Simulation summary

* gamma-P3N5 (Imm2), (100) surface, 6.5 Å film: WC work function 6.54 eV
* BiSbSe8Ta2, 2D form: rev-vdW-DF2 work function 5.68 eV
* (0001)-oriented D019 Mg3Sn surface, 7.7 Å film: PBEsol work function 3.66 eV
* S2Se2SnTi, 2D form: PBE work function 5.95 eV
* SiC (carborundum) (P63/mmc), (11-20) surface, 4.3 Å film: PBEsol work function 5.69 eV; vs expt.: SiC (alpha, P63mc): work function 4.6 eV (300 K)
* C (carbon), N_C in a sheet, under +1.5% of biaxial strain in its plane, 12.5% N: PBEsol (remark: doubtful) work function 3.60 eV
* PbBi, (010) film, about 13 Å thick (on the ordered crystal's own axes), with Sn for the outermost Pb: PBE work function 3.91 eV
* (11-20)-oriented CHf3N3Zr surface (R3m), 6.5 Å film: r2SCAN work function 3.26 eV
* (10-10)-oriented anti-CdI2-type ditantalum carbide surface, 10.8 Å film: PBE work function 3.66 eV
* ZrTe5 (zirconium pentatelluride) (Cmcm), 2D form, 1 layer: r2SCAN+D3(BJ) work function 4.44 eV
* (001)-oriented CoPW surface (Pnma), 6.7 Å film: PBEsol work function 4.34 eV
* (010)-oriented ordered W0.5Mo0.5 surface (Cmmm), 18.0 Å film: r2SCAN work function 4.74 eV